Q: What does ωB97M-V without VV10//ωB97X-D3(BJ) give for gaseous GaMe(OtBu) (name: (tert-butoxo)(methyl)gallium)?
A: The magnitude of the dipole moment is 0.82 D.

Task: estimate the scalar-relativistic r2SCAN result for a pair of neutral Ni and Ag atoms in vacuum (positive sign corresponds to δ+ on Ag, lowest electronic state obtained).
Answer: dipole moment μ at an interatomic distance of 1.3 Å 0.09 D, dipole moment μ at an interatomic distance of 1.4 Å -0.11 D, dipole moment μ at an interatomic distance of 1.5 Å -0.13 D, dipole moment μ at an interatomic distance of 1.6 Å -0.12 D, dipole moment μ at an interatomic distance of 1.8 Å -0.14 D and dipole moment μ at an interatomic distance of 2 Å 0.08 D

Q: What does rev-vdW-DF2 give for gaseous Ru(C5H3BrI)(C5H5) (C5H3BrI has SMILES Brc1c[cH-]cc1I) (from the crystal with space group P212121, 4 formula units per primitive cell, hypothetical packing copied from the Fe analogue)?
A: The net dipole moment is 2.65 D, the harmonic wavenumber of the lowest-frequency vibrational mode is 19 cm^-1 and the ⟨Ru–C⟩ is 2.179 Å.

Q: What does PBE0-D3(BJ) give for gaseous InCl(NMe2)2 (remark: a structure keeps a stray imaginary mode)?
A: The molecular dipole is 2.93 D, the highest occupied molecular orbital eigenvalue, ε_HOMO is -6.00 eV, the calculated frontier orbital energy gap is 4.76 eV, the E_ZPVE is 429.1 kJ mol⁻¹, the S° at T = 298 K is 476 J/(mol K) and the harmonic ν̃ of the most intense IR band is 2969 cm^-1.